DFT results

With r²SCAN on HSE06 geometries, we obtain for Al_C in diamond (C) (charge +1, spin 1, about C3v symmetry, nucleus: C with 3 C at 1.49 to 1.50 Å and 1 Al at 1.81 Å, with the most spin, mean of 3 alike) (remark: probably depends on the cell's size; in a test radical the isotropic part was over 25% off the all-electron value) a ¹³C Fermi contact term a of 14.5 MHz and an anisotropic ¹³C HFC A_aniso (A∥ = A_iso + 2A_aniso) of 12.1 MHz.
With HSE06 hybrid DFT, we obtain for Ni_Si in 4H-SiC (4H polytype, charge +1, spin 1/2, on the hexagonal site of Si, about Cs symmetry, nucleus: C with 3 Si at 1.89 to 1.91 Å and 1 Ni at 1.92 Å, 1.92 Å from the atom with the most spin, mean of 2 alike) a ¹³C Fermi contact term a of 3.50 MHz, an anisotropic ¹³C HFC A_aniso (A∥ = A_iso + 2A_aniso) of 6.77 MHz, a N↑ − N↓ in the atom's Voronoi cell of -0.015 electrons and a l = 1 component of the spin population in the atom's PAW sphere of -0.015 electrons.